Task: estimate the HISS+SOC result for the (11-20) LaYCu2O4 surface (space group P-3m1) (t_film = 9.2 Å).
Answer: calculated smallest direct gap 3.842 eV

Task: estimate the HSE06 hybrid DFT result for Zn_Ga in In2GaN3 (space group Cc) (1 in every 6 substituted).
Answer: calculated widest gap near the Fermi level 1.166 eV and calculated gap between filled and empty levels 0.000 eV

Task: estimate the r2SCAN+SOC result for BaPtSi3 (space group I4mm).
Answer: density of states within about 0.2 eV of the Fermi level 0.321 states/eV per atom

Q: What does optB88-vdW give for Pt5Se6Te4 (space group P-1)?
A: The density of states within about 0.4 eV of the Fermi level is 0.321 states/eV per atom.

Task: estimate the DFT-LDA result for a film, in (10-11) orientation, of AlP3 (thickness of about 10 Å, with substitution of the outermost Al by In).
Answer: electron affinity 4.2 eV

Task: estimate the DFT-LDA result for W_Fe in Heusler Co2FeSi (1 in every 8 substituted).
Answer: density of states within about 0.4 eV of the Fermi level 1.222 states/eV per atom, net spin moment of the cell 36.79 μB and largest spin moment on one atom 2.576 μB

Task: estimate the PET-OMat-S (machine-learned potential) result for V_Si^{×} (9-fold site) in Ce5Si3 (space group I4/mcm) (Ce-rich environment, 32 atoms per supercell).
Answer: defect formation energy 0.8 eV

Task: estimate the r2SCAN meta-GGA result for the (10-10) MgZr6Bi2 surface (space group P-62m) (t_film = 13.5 Å).
Answer: work function 3.5 eV

Q: What does r2SCAN meta-GGA give for Li_Zn in VZn3Ga3 (space group R-3m) (1 in every 12 substituted)?
A: The substitution energy is -0.2 eV.

Task: estimate the HSE06 hybrid DFT result for Al_Sn in SnGe2Si2 (space group P-1) (1 in every 6 substituted) (remark: doubtful: it includes the strain energy of another functional's geometry).
Answer: substitution energy 0.4 eV

Q: What does vdW-DF3-opt1 give for the (110) surface of V2MoAu (space group P4/mmm) (8.8 Å film) (remark: doubtful: it includes the strain energy of another functional's geometry)?
A: The surface energy is 2.3 J/m².

Q: What does AM05 give for the (100) K2NaTiOF5 surface (space group I4mm) (t_film = 11.7 Å)?
A: The calculated smallest direct gap is 4.042 eV.

Task: estimate the r2SCAN meta-GGA result for WMo2Co2 (space group I4mm).
Answer: net moment 0.4 μB per atom

Q: What does N12 give for the (010) SrSn2Te3 surface (space group C2/m) (t_film = 20.5 Å)?
A: The surface energy is 0.4 J/m².

In experiments on ZnS (P63mc), the band gap is 3.91 eV (2H, 2 K, gap at Gamma).
Q: What does LC-ωPBE give for wurtzite ZnS (space group P6_3mc)?
A: The calculated widest gap near the Fermi level is 8.360 eV and the calculated gap between filled and empty levels is 8.360 eV.

Task: estimate the SG4 result for B_C (next to 1 Si and 3 Ti) in Ti2SiMoC4 (space group P3m1) (1 in every 16 substituted).
Answer: substitution energy 2.0 eV

Q: What does DFT-LDA give for Te_Sb in InGa4As4Sb (space group Imm2) (1 in every 5 substituted) (remark: doubtful: it includes the strain energy of another functional's geometry)?
A: The substitution energy is -0.1 eV.

Q: What does SOGGA give for the (10-10) Zr3Pt2AuAl3 surface (space group P-62m) (t_film = 11.8 Å)?
A: The work function is 3.7 eV.

Q: What does PET-MAD-S 1.6 (machine-learned potential) give for V_N^{×} in Z-phase NbCrN (24-atom cell, chemical potentials of the pure elements)?
A: The defect formation energy is 2.8 eV.

Task: estimate the HSE06 hybrid DFT result for TaNb7N12 (space group Pm) (remark: doubtful: the cells may differ in a second way, such as a distortion that only some of them made, so their differences needn't come from the stated change).
Answer: density of states within about 0.4 eV of the Fermi level 0.203 states/eV per atom

Task: estimate the r2SCAN+SOC result for Pb_Pd (11-fold site) in hexagonal Pd2Ge (x_Pb = 8.33%).
Answer: density of states within about 0.4 eV of the Fermi level 0.317 states/eV per atom

Task: estimate the PBEsol+DMFT result for the (100) CrMnAl surface (space group I4mm) (t_film = 4.2 Å) (remark: doubtful: the cell's symmetry or starting geometry may have kept it from a lower structure).
Answer: largest lasting moment of a d shell in the paramagnet 2.827 μB and largest instantaneous moment of a d shell 3.188 μB

Q: What does r2SCAN meta-GGA give for CrAuSe4 (space group P2/m)?
A: The lattice constant a is 5.087 Å, the lattice constant b is 3.715 Å and the lattice constant c is 7.200 Å.

Task: estimate the HSE06 hybrid DFT result for the (101) surface of Sc3Au2Cu (space group P4/mmm) (12.6 Å film).
Answer: density of states within about 0.2 eV of the Fermi level 0.429 states/eV per atom